crystal  space group  case  method  remark  result
alpha-Ga4GeO8  -  -  r2SCAN, averaged at 300 K, over all directions  -  mean hole mass 5.31 mₑ
CdAg6Br8  Fm-3m  -  r2SCAN+rVV10  -  formation energy -0.6 eV per atom
Cr3TiGe2C2  P3m1  -  r2SCAN  -  calculated band gap 0.0 eV
Zr3ScBN3  Pm-3m  -  r2SCAN  -  bulk modulus 223 GPa
Ga2Au5  C2/c  -  r2SCAN  -  net magnetic moment 0.0 μB per atom
Al2Ni6Y3  Im-3m  -  r2SCAN  -  bulk modulus 110 GPa
InSc7Y8O24(0 2 1) surface  P-1  -  r2SCAN  -  surface energy 1.3 J/m²
TiHfSb(1 0 1) surface  Pnma  -  r2SCAN  -  surface energy 1.5 J/m²
Sc3Ge2  P4/mbm  -  r2SCAN  -  volume 20 Å³ per atom
Ni3Ca2Si5  Ibam  -  r2SCAN  -  formation energy -0.6 eV per atom
ZnMnF6  R-3  -  r2SCAN  -  density 4.16 g/cm³; energy above competing phases -77 meV/atom; cohesive energy 3.90 eV/atom
SnV6As  Pm-3  -  r2SCAN  -  density 7.39 g/cm³; energy above competing phases 38 meV/atom; cohesive energy 4.57 eV/atom; states at Fermi level 0.79 per eV per atom
Cd2Si2AsP3  P-4  -  HSE06  -  calculated band gap 1.9 eV
WZnSrBaO6  F-43m  -  r2SCAN+rVV10  -  density 7.35 g/cm³; energy above competing phases 13 meV/atom; cohesive energy 5.87 eV/atom
TaHf2B6(0001) surface  P6/mmm  sites: 2  the study of adsorption in the RPA (on RPBE's orbitals and structures)  -  energy of CO on one atom less that at its best other site, in the RPA 0.67 eV
Sn3Au8(-1 1 1) surface  P-1  -  r2SCAN  -  work function 4.5 eV
AgSrSF  P4/nmm  -  HSE06  -  calculated least direct gap 2.37 eV; calculated band gap with spin-orbit coupling 2.36 eV
fct PtCo  -  point defect N_{i}  r2SCAN  -  binding energy of one added N atom -1.72 eV; volume that one added N atom takes up 6.9 Å³; change of the cell's net moment with one N atom added 0.09 μB
Pt3La2Si  Pmm2  -  revTPSS  -  volume 22 Å³ per atom
Al8CoY2  P4/mmm  -  r2SCAN  -  bulk modulus 93 GPa
ScBiO4  Cmmm  -  r2SCAN  -  net magnetic moment 0.0 μB per atom
CdKCl3(1 1 2) surface  Pnma  -  r2SCAN+rVV10  -  surface energy 0.3 J/m²
Hf3S  Cmcm  -  r2SCAN  -  density 12.57 g/cm³; energy above competing phases 94 meV/atom; cohesive energy 6.34 eV/atom; states at Fermi level 0.56 per eV per atom
AgMgAcP2  P3m1  -  r2SCAN  -  formation energy -1.0 eV per atom
PrTa2N4  Cmcm  -  r2SCAN  4f moments left out  net magnetic moment 0.0 μB per atom
Lu2Ge2O7  C2/m  interstitial Al  r2SCAN  with one Ge atom pushed out of its site  voltage for one added Al atom 0.00 V; volume that one added Al atom takes up 7.3 Å³
Al2SiTe  I-42d  point defect Cl_{i}  r2SCAN, against HSE06's band edges  -  defect's donor level, below the conduction-band bottom 0.57 eV; defect's acceptor level, above the valence-band top 1.02 eV; defect's deepest level, from the nearer band edge 0.57 eV
Sr2SmNbO6  P21/c  (10-1) surface  r2SCAN  about 1.2 eV less on a face of like energy; 4f levels left out  semilocal electron affinity 2.07 eV; semilocal ionisation energy 5.88 eV
SnIn2Te  I-42d  -  r2SCANh  -  calculated band gap 0.5 eV
PbGa2O4  Ama2  neutral O vacancy, O-rich  r2SCAN  -  formation energy 3.9 eV
orthorhombic Ni3As2O8(1 3 0) surface  -  -  r2SCAN+U  -  adsorption energy of H on an anion -1.12 eV
TiNiSi-type PtTiGe(1 1 2) surface  -  -  r2SCAN  -  surface energy 1.6 J/m²